compound; system; theory; remark; result
Ge at the (11-21)[1-100] symmetric tilt grain boundary in hcp Ru; one solute atom per 0.84 nm²; r2SCAN; "not checked against measurements; the host has moments that may be an artifact"; free-surface segregation energy from a substitutional site in bulk Ru (negative if bound) (solute at its most stable site on either fracture surface) -2.55 eV
Mo at the Ru(0001)/N-terminated wurtzite AlN(000-1) coincidence interface; solute coverage 1 atom per 0.76 nm², 4:3 coincidence cell, 30° rotation, AlN strained 0.5% and 0.5%; r2SCAN; "not checked against measurements; an idealized interface, with no sites tried inside the AlN; includes a transfer of charge that parted faces wouldn't have"; free-surface segregation energy from a substitutional site in bulk Ru (negative if bound) (solute on the AlN fracture surface) -1.39 eV